| compound | space group | system | theory | calculated largest energy gap near the Fermi level [eV] | calculated gap between the highest occupied and lowest unoccupied levels [eV] |
|---|---|---|---|---|---|
| In3P2Sb | I-4m2 | - | HSE06 | 0.777 | 0.777 |
| CuLiPO4 | P-1 | N_{O} (site 3 of 8), 1 in 16 | PBEsol+U | 1.698 | 0.293 |
| Cd3S2Se | P3m1 | V_{S}^{×} (site 2 of 2), 24-atom cell | PBE0@PBE | 2.306 | 2.306 |
| Cu3LiO2 | R-3m | - | HSE06 | 2.636 | 2.636 |